{"formula": "rocksalt LiBr", "sg": "No. 225", "case": "substitutional Te on the Br site (Te_Br), 1/16 substitution", "xc": "MACE-MPA-0 (machine-learned potential)", "substitution energy [eV]": 3.08}
{"formula": "osbornite (TiN)", "case": "substitutional Sn on the Ti site (Sn_Ti), 1/16 substitution", "xc": "TPSS", "remark": "doubtful: it includes the strain energy of another functional's geometry", "substitution energy [eV]": 6.43}